First-principles data

non-crystalline RuO2 skin on Ru(0001) carrying 3.8 OH groups per nm² (native oxide of ruthenium, modelled), trimethylaluminium adsorbed, A = 1.57 nm² per cell / r2SCAN+rVV10 (remark: a lower, reacted state exists; includes a change of the surface's moments; includes a rearrangement of the surface; one patch of a glass that a learned potential made) / shortest distance from the molecule's Al to the surface's O: 1.78 Å / shortest distance from the molecule's C to the surface's Ru: 2.18 Å / largest relative Al–C bond length change (elongation) in the adsorbed molecule: 11 % / q_Bader of the adsorbed molecule: 0.88 e